Computed values

MgZr6Bi2 (P-62m) by SevenNet-0 (machine-learned potential) => elastic stiffness coefficient c44 23.24 GPa, Poisson's ratio (Voigt–Reuss–Hill average) 0.405, longitudinal sound speed in the polycrystalline material 3.915 km s⁻¹, vt (polycrystal) 1.563 km s⁻¹, Debye temperature from elastic constants 183.5 K